formula; symmetry; case; method; result
h-BN; P63/mmc; O on N's site next to O on N's site, at the measured lattice, charge +1, spin 1/2, about Cs symmetry, nucleus: N with 3 B at 1.44 Å, 3.11 Å from the atom with the most spin; PBEsol on HSE06 geometries; "¹⁴N isotropic hyperfine coupling constant 9.61 MHz; dipolar hyperfine coupling T of ¹⁴N (A∥ = A_iso + 2T) 1.77 MHz; CQ(¹⁴N) 0.12 MHz; atomic spin population (Voronoi partitioning) 0.045 electrons"
GaN; -; Li–S complex (Li_Ga–S_N), charge +1, spin 1, about Cs symmetry, nucleus: N with 4 Ga at 1.94 to 1.96 Å, 3.0 Å from the atom with the most spin, mean of 2 alike; HSE; "¹⁴N isotropic hyperfine coupling constant 1.61 MHz; dipolar hyperfine coupling T of ¹⁴N (A∥ = A_iso + 2T) 1.23 MHz; CQ(¹⁴N) 0.20 MHz; asymmetry parameter of the electric-field-gradient (EFG) tensor 0.56; atomic spin population (Voronoi partitioning) 0.043 electrons; s contribution to the site's PAW-sphere spin magnetisation 0.002 electrons"
sinoite (Si2N2O); -; Ni substituting for Si, charge 0, spin 2, about C1 symmetry, nucleus: N with 2 Si at 1.70 Å and 1 Ni at 1.84 Å, 1.84 Å from the atom with the most spin; DD-PBE0 on HSE06 geometries; "¹⁴N isotropic hyperfine coupling constant 10.9 MHz; dipolar hyperfine coupling T of ¹⁴N (A∥ = A_iso + 2T) -1.96 MHz; CQ(¹⁴N) -0.99 MHz; atomic spin population (Voronoi partitioning) 0.292 electrons"
AlN; -; B–Li complex (B_Al–Li_Al), charge -1, spin 1/2, about C1 symmetry, nucleus: N with 4 Al at 1.88 to 1.90 Å, 2.93 Å from the atom with the most spin; HSE; "¹⁴N isotropic hyperfine coupling constant 1.90 MHz; dipolar hyperfine coupling T of ¹⁴N (A∥ = A_iso + 2T) 1.43 MHz; CQ(¹⁴N) -0.11 MHz; asymmetry parameter of the electric-field-gradient (EFG) tensor 0.79; atomic spin population (Voronoi partitioning) 0.023 electrons; s contribution to the site's PAW-sphere spin magnetisation 0.001 electrons"
cubic Y2O3; Ia-3, #206; Ca–N complex (Ca_Y–N_O), charge +2, spin 1, on the Y site with 6 O at a mean 2.28 Å, about C1 symmetry, nucleus: N with 1 O at 1.26 Å, 1 Ca at 2.45 Å and 2 Y at 2.67 to 2.70 Å, part of the defect and with the most spin; HSE; "¹⁴N isotropic hyperfine coupling constant 19.6 MHz; dipolar hyperfine coupling T of ¹⁴N (A∥ = A_iso + 2T) -18.4 MHz; CQ(¹⁴N) 2.00 MHz; asymmetry parameter of the electric-field-gradient (EFG) tensor 0.12; atomic spin population (Voronoi partitioning) 1.318 electrons; s contribution to the site's PAW-sphere spin magnetisation 0.030 electrons"
beta-Si3N4; P6_3/m, #176; Sc substituting for Si, charge 0, spin 1/2, about Cs symmetry, nucleus: N with 3 Si at 1.71 to 1.74 Å, 2.74 Å from the atom with the most spin, mean of 2 alike; PBEsol on HSE06 geometries; "¹⁴N isotropic hyperfine coupling constant 0.04 MHz; dipolar hyperfine coupling T of ¹⁴N (A∥ = A_iso + 2T) 1.50 MHz; CQ(¹⁴N) -2.06 MHz; atomic spin population (Voronoi partitioning) 0.025 electrons"
ordered Hf0.5Zr0.5O2; Pc, #7; N–Sr complex (N_O–Sr_Hf), polar orthorhombic phase, Hf and Zr in alternate (001) planes, charge +2, spin 1/2, on the O site with 2 Hf and 1 Zr at a mean 2.11 Å, about C1 symmetry, nucleus: N with 2 O at 1.32 to 1.35 Å, 1 Zr at 2.23 Å, 1 Sr at 2.53 Å and 1 Hf at 2.65 Å, part of the defect and with the most spin; DD-PBE0 on HSE06 geometries; "¹⁴N isotropic hyperfine coupling constant 32.4 MHz; dipolar hyperfine coupling T of ¹⁴N (A∥ = A_iso + 2T) 34.6 MHz; CQ(¹⁴N) 4.83 MHz; atomic spin population (Voronoi partitioning) 0.561 electrons"
MgO; Fm-3m; Ga on Mg's site next to N on O's site, charge +1, spin 1/2, about C2v symmetry, nucleus: N with 1 Ga at 1.99 Å and 5 Mg at 2.17 to 2.22 Å, part of the defect and with the most spin; DD-PBE0 on HSE06 geometries; "¹⁴N isotropic hyperfine coupling constant 15.8 MHz; dipolar hyperfine coupling T of ¹⁴N (A∥ = A_iso + 2T) 36.8 MHz; CQ(¹⁴N) 6.30 MHz; atomic spin population (Voronoi partitioning) 0.806 electrons"